Calculated properties

thermal ALD of HfSi on Si-terminated HfSi(210) (axes b < c < a) from Hf(CH3)2Cp2, then Si3H8, doses: 10 Pa for 2 s then 100 Pa for 10 s, with 5 s purges / a mean-field microkinetic model on rev-vdW-DF2 (worse than guessing on published processes) (remark: this model missed its lab check; the model has no sink for the precursor's carbon, so any that stays limits growth; no growth of HfSi, with solid SiC favoured; that may be false, as this functional puts deposition too far uphill) / net Hf GPC at 100 °C 0.00 atoms/nm² / net Si GPC at 100 °C 0.00 atoms/nm² / net Hf GPC at 200 °C 0.00 atoms/nm² / net Si GPC at 200 °C 0.00 atoms/nm² / net Hf GPC at 300 °C 0.00 atoms/nm² / net Si GPC at 300 °C 0.00 atoms/nm²